## a-Al2O3 (7.2 OH/nm²), reaction O-[C3H9Si]* + WF6 → O-WF5* + [C3H9Si]F at a full inhibitor layer of (dimethylamino)trimethylsilane (bound by SiMe3(NMe2) + H* → SiC3H9* + C2H7N; 2.7 per nm²), 1.11 nm² cell, gas at 10 Pa
transition-state theory on r²SCAN+rVV10 results
remark: not checked against measurements; one patch of a glass that a learned potential made; the slab has a lower form; with estimated vibrations
base-10 logarithm of the per-site net rate in s⁻¹ at 250 °C, assuming no competing reactions: -6.4
base-10 logarithm of the per-site net rate in s⁻¹ at 400 °C, assuming no competing reactions: -5.2
base-10 logarithm of the per-site net rate in s⁻¹ at 550 °C, assuming no competing reactions: -4.5

## bare TiN(100), reaction Mo(cht)(CO)3 → Mo(cht)(CO)2* + CO* (and then CO leaves to the gas; Mo(cht)(CO)3 = tricarbonyl(cycloheptatriene)molybdenum) at a full inhibitor layer of acetylacetone (enol) (bound by Hacac → C5H7O2* + ½ H2; 3.4 per nm²), less one molecule per cell,, 1.78 nm² cell, gas at 10 Pa
transition-state theory on rev-vdW-DF2//r²SCAN+rVV10 results
remark: not checked against measurements; a spectator ligand has slipped on or left its metal; with estimated vibrations
activation energy of the reaction from the adsorbed state, from the local Arrhenius slope at 250 °C: 1.29 eV
base-10 logarithm of the unimolecular rate constant from the adsorbed state in s⁻¹ at 250 °C: 0.7
common logarithm of the rate coefficient for the reverse process (per second) at 250 °C: 7.0
Arrhenius activation energy of the gaseous product's desorption step, 250 °C: 0.84 eV
common logarithm of k_des in s⁻¹ for the volatile product at 250 °C: 7.7
log10 of the fraction of impinging molecules that react at 250 °C: -17.0

## clean Ir(111), MoF6 adsorbed, 1.02 nm² cell, gas at 10 Pa
transition-state theory on r²SCAN+rVV10 results
remark: the adsorbed molecule has a nearly broken bond
log10 of the fractional coverage of physisorbed or chemisorbed intact molecules in equilibrium with the gas at 250 °C, not counting reactions: -4.1

## clean Cu(111), HfCl4 adsorbed on a full inhibitor layer of isopropanol (bound by iPrOH → C3H7O* + ½ H2; 3.4 per nm²), 1.48 nm² cell, gas at 10 Pa
transition-state theory on r²SCAN+rVV10 results
remark: not checked against measurements; the adsorbed precursor has a lower state, perhaps behind a barrier; with estimated vibrations
log10 of the fractional coverage of physisorbed or chemisorbed intact molecules in equilibrium with the gas at 250 °C, not counting reactions: -9.1

## methylated amorphous SiO2 (a model of SiOCH), with 2.8 Si-CH3 and 1.4 OH per nm², carrying the product of O-H* + MoCp2H2 → O-MoH2(C5H5)* + CpH, reaction MoH2(C5H5)* + H2 → MoH3* + CpH, 1.45 nm² cell
ωB97M-V//r²SCAN+rVV10 results
remark: not checked against measurements; a higher saddle may lie on the way; an unconfirmed saddle; one patch of a glass that a learned potential made; the slab may have a lower form
activation energy Ea referenced to the adsorbed state: 1.03 eV
apparent activation energy relative to the separated reactants: 0.79 eV

## clean Ru(0001), reaction HfCp(NMe2)3 → C11H22HfN3* + H* (by C-H scission; HfCp(NMe2)3 = (cyclopentadienyl)tris(dimethylamido)hafnium) at a full inhibitor layer of octylphosphonic acid (bound by OctPO3H2 → PC8H18O3* + ½ H2; 5.7 per nm²), 1.57 nm² cell, gas at 10 Pa
transition-state theory on rev-vdW-DF2//r²SCAN+rVV10 results
remark: not checked against measurements; a structure isn't fully relaxed; a surface atom is drawn up, over an unknown barrier; from a constrained structure, not a true saddle; with estimated vibrations
activation energy of the reaction from the adsorbed state, from the local Arrhenius slope at 250 °C: 8.85 eV
base-10 logarithm of the unimolecular rate constant from the adsorbed state in s⁻¹ at 250 °C: -76.9
log10 of the fraction of impinging molecules that react at 250 °C: -93.0

## bare TiSi2 (C54) (001), MoCl5 adsorbed on a full inhibitor layer of 3-hexyne (bound by hexyne → C6H9* + H*; 2.6 per nm²), less one molecule per cell,, 1.57 nm² cell, gas at 10 Pa
transition-state theory on optB88-vdW//r²SCAN+rVV10 results
remark: not checked against measurements; the slab has a lower form; with estimated vibrations
log10 of the fractional coverage of physisorbed or chemisorbed intact molecules in equilibrium with the gas at 400 °C, not counting reactions: 0.0

## (0001) facet of hexagonal La2O3 bearing 10.0 hydroxyl (OH) groups per square nanometer, reaction O-H* + HfCp(NMe2)3 → O-Hf(C5H5)(NMe2)2* + HNMe2 (HfCp(NMe2)3 = (cyclopentadienyl)tris(dimethylamido)hafnium), 1.20 nm² cell
r²SCAN+rVV10 results
remark: the slab has a lower form; the surface has many forms, and lower ones may exist
dTS(H–N) of the bond formed in the reaction: 1.37 Å
dTS(Hf–O) of the bond formed in the reaction: 2.16 Å
dTS(O–H) of the bond cleaved in the reaction: 1.15 Å
dTS(Hf–N) of the bond cleaved in the reaction: 2.35 Å
lower bound on ν_imag of the transition state: 738 cm-1
ZPE(TS) − ZPE(separated reactants): 0.02 eV

## bare Mo(110), reaction C6H5* + H2 → C6H6 + H* at a full inhibitor layer of C6H6 (bound by C6H6 → C6H5* + ½ H2; 2.6 per nm²), 1.54 nm² cell, gas at 10 Pa
transition-state theory on r²SCAN+rVV10 results
remark: this method missed its lab check on layers' densities and losses; a lower path may exist; the loss may only thin the layer
base-10 logarithm of the per-site net rate in s⁻¹ at 150 °C, assuming no competing reactions: -11.1
base-10 logarithm of the per-site net rate in s⁻¹ at 250 °C, assuming no competing reactions: -6.2
base-10 logarithm of the per-site net rate in s⁻¹ at 350 °C, assuming no competing reactions: -4.0
base-10 logarithm of the per-site net rate in s⁻¹ at 450 °C, assuming no competing reactions: -2.6

## bare W(110), reaction [C6H5FN]* + MoCl5 → Cl* + [C6H5FN]MoCl4* at a full inhibitor layer of FC6H4NH2 (bound by FC6H4NH2 → C6H5NF* + ½ H2; 2.7 per nm²), 1.48 nm² cell
rev-vdW-DF2//r²SCAN+rVV10 results
remark: not checked against measurements; from a constrained structure, not a true saddle
apparent activation energy relative to the separated reactants: -0.41 eV

## a-HfO2 (6.7 OH/nm²), reaction O-H* + Hf(NMe2)4 → O-Hf(NMe2)3* + HNMe2 (Hf(NMe2)4 = tetrakis(dimethylamido)hafnium) at a full inhibitor layer of isopropanol (bound by iPrOH + OH* → C3H7O* + H2O; 5.0 per nm²), 1.19 nm² cell, gas at 10 Pa
transition-state theory on rev-vdW-DF2//r²SCAN+rVV10 results
remark: not checked against measurements; from a constrained structure, not a true saddle; one patch of a glass that a learned potential made; with estimated vibrations
base-10 logarithm of the unimolecular rate constant from the adsorbed state in s⁻¹ at 250 °C: -32.2

## amorphous Ta2O5 with 4.7 OH per nm², carrying the product of O-H* + Ru(acac)3 → O-Ru(acac)2* + Hacac, reaction Ru(acac)2* + H2 → RuH(acac)* + Hacac, 1.27 nm² cell, gas at 10 Pa
transition-state theory on r²SCAN+rVV10 results
remark: not checked against measurements; a higher saddle may lie on the way; an unconfirmed saddle; from a constrained structure, not a true saddle; one patch of a glass that a learned potential made; the slab has a lower form
activation energy of the reaction from the adsorbed state, from the local Arrhenius slope at 250 °C: 1.35 eV
lg(A/s⁻¹) for the forward reaction of the adsorbed reactant, T = 250 °C: 12.6
base-10 logarithm of the unimolecular rate constant from the adsorbed state in s⁻¹ at 250 °C: -0.4

## NH2/H-terminated Si(100)-(2×1) (one of each per dimer, all NH2 on the same side of the dimer row), reaction [C4H9S]* + Hf(NMe2)4 → NMe2* + [C4H9S]Hf(NMe2)3 (Hf(NMe2)4 = tetrakis(dimethylamido)hafnium) at a full inhibitor layer of butanethiol (bound by BuSH + NH2* → C4H9S* + NH3; 3.4 per nm²), 1.18 nm² cell, gas at 10 Pa
transition-state theory on rev-vdW-DF2//r²SCAN+rVV10 results
remark: not checked against measurements; with estimated vibrations
base-10 logarithm of the per-site net rate in s⁻¹ at 150 °C, assuming no competing reactions: -26.2
base-10 logarithm of the per-site net rate in s⁻¹ at 250 °C, assuming no competing reactions: -22.3
base-10 logarithm of the per-site net rate in s⁻¹ at 350 °C, assuming no competing reactions: -19.5

## wurtzite CoO(0001) with 5.7 bridging OH per nm² (a model of native cobalt oxide), HfI4 adsorbed, 1.40 nm² cell
optB88-vdW//r²SCAN+rVV10 results
remark: not checked against measurements; includes a rearrangement of the surface; this method nearly closes the oxide's gap
energy of molecular adsorption, with negative values meaning bound: -3.87 eV

## clean Cu(110) compared with amorphous SiO2 with an OH density of 4.1 nm⁻², initial uptake of tricarbonyl(trimethylenemethane)ruthenium with no inhibitor, precursor at 10 Pa
transition-state theory on rev-vdW-DF2//r²SCAN+rVV10 (no better than guessing on published processes) results
remark: this method missed its lab check on sticking probabilities; first steps on ideal surfaces, not a film's selectivity; one patch of a glass that a learned potential made; the limits are for a further step that takes 1 s or no time; the reference surface relaxed to a lower form; the slab has a lower form; this approach missed its lab check on selectivity; uptake on Cu(110) may be too high
lower bound on the uptake rate on Cu(110) relative to that on SiO2 at 250 °C, as log10: 7.9
lower bound on the uptake rate on Cu(110) relative to that on SiO2 at 350 °C, as log10: 7.5
upper limit of log10 of the uptake rate on Cu(110) over that on SiO2 at 250 °C: 10.3
upper limit of log10 of the uptake rate on Cu(110) over that on SiO2 at 350 °C: 11.6

## hydroxylated monoclinic ZrO2(-111), with 4.5 bridging OH per nm², carrying the product of Ru(acac)2(CO)2 → Ru(acac)(CO)2* + acac*, reaction Ru(acac)(CO)2* + H2 → RuH(CO)2* + Hacac, 1.33 nm² cell
r²SCAN+rVV10 results
remark: the precursor's own reaction is doubtful
ruthenium–oxygen distance in the transition state for the longer of the two such bonds broken in the reaction: 3.14 Å
lower bound on ν_imag of the transition state: 314 cm-1
ZPE(TS) − ZPE(separated reactants): 0.12 eV